Simulation summary

Q: What does r²SCAN give for K2Pt3PuO12 [R-3m]?
A: The Fermi-level density of states g(E$_{F}$) in the presence of SOC is 0.15 per eV per atom.